Simulation summary

r²SCAN gives a neutral native selenium interstitial in ZnCd5Se6 (P3m1) (36 atoms per supercell, pure elements as reference) a defect formation enthalpy ΔHf of 1.0 eV. r²SCAN predicts that a neutral O interstitial in In6NP5 (P3m1) (36-atom cell, from the pure elements) has a defect formation enthalpy ΔHf of -1.1 eV.